PdPt₂Ag₄ in R-3m; DFT (r2SCAN); average Bader charge of Pd -0.12 e; average Bader charge of Pt -0.22 e; average Bader charge of Ag 0.14 e
NaAgZn₂F₆ in C2/c; DFT (r2SCAN); average Bader charge of Na 0.90 e; average Bader charge of Ag 0.80 e; average Bader charge of Zn 1.49 e; average Bader charge of F -0.78 e
Gd₂TeS₂ in P-3m1; r2SCAN+rVV10; average Bader charge of Gd 1.89 e; average Bader charge of Te -1.24 e; average Bader charge of S -1.27 e
PtSeO₃ in P2₁/m; r2SCAN+rVV10; average Bader charge of Pt 0.97 e; average Bader charge of Se 2.05 e; average Bader charge of O -1.01 e
TaV2Fe3 in P4/mmm; DFT (r2SCAN); average Bader charge of Ta 0.70 e; average Bader charge of V 0.82 e; average Bader charge of Fe -0.78 e
ScPt₂Si₃ in C2/m; DFT (r2SCAN); average Bader charge of Sc 1.64 e; average Bader charge of Pt -1.88 e; average Bader charge of Si 0.71 e
Sc₉Al₃O₂ in P-3m1; DFT (r2SCAN); average Bader charge of Sc 1.20 e; average Bader charge of Al -2.33 e; average Bader charge of O -1.60 e
Hf₆RhSe₂ in P-62m; DFT (r2SCAN); average Bader charge of Hf 0.92 e; average Bader charge of Rh -2.26 e; average Bader charge of Se -1.63 e
KCO₂N₆ in P-1; DFT (r2SCAN); average Bader charge of K 0.90 e; average Bader charge of C 1.08 e; average Bader charge of O -0.57 e; average Bader charge of N -0.14 e
Ti₅AuGa₄ in P4/mmm; DFT (r2SCAN); average Bader charge of Ti 1.02 e; average Bader charge of Au -1.20 e; average Bader charge of Ga -0.98 e
ordered NiSb₀.₅As₀.₅ in Pbcm; DFT (r2SCAN); average Bader charge of Ni -0.02 e; average Bader charge of Sb 0.24 e; average Bader charge of As -0.20 e
Ba₃BAsS₇ in Pnma; r2SCAN+rVV10; average Bader charge of Ba 1.52 e; average Bader charge of B 1.74 e; average Bader charge of As 1.18 e; average Bader charge of S -1.07 e
C6H6ONBr in P21; r2SCAN+rVV10; average Bader charge of C 0.27 e; average Bader charge of H 0.16 e; average Bader charge of O -1.19 e; average Bader charge of N -1.31 e; average Bader charge of Br -0.06 e
V₂Pd₈Cu in Immm; DFT (r2SCAN); average Bader charge of V 1.30 e; average Bader charge of Pd -0.35 e; average Bader charge of Cu 0.23 e
C₂₈H₃₀N₄O₂S₂ in P-1; r2SCAN+rVV10; average Bader charge of C 0.18 e; average Bader charge of H 0.09 e; average Bader charge of O -1.28 e; average Bader charge of N -1.30 e; average Bader charge of S 0.07 e
NiRhZn₄ in C2/m; DFT (r2SCAN); average Bader charge of Ni -0.27 e; average Bader charge of Rh -0.71 e; average Bader charge of Zn 0.24 e